Simulation summary

Within DFT (LDA), Pt4Pd3In in I4/mmm, tetragonal is found to have a DOS near EF (about ±0.2 eV) of 1.290 states/eV per atom.

NbTaW4 in Cmmm, orthorhombic was studied in DFT-HSE06, where its E_form equals -0.09 eV per atom.

Within HSE06+D3(BJ), CoAsO4 in C2/m (at 4 GPa) is found to have a lowest optical phonon frequency at Γ (imaginary shown as negative) of 253.8 cm^-1.

MgPd3Pt2 in P-3m1 was studied in GAM, where its average volume per atom equals 16.2 Å3/atom.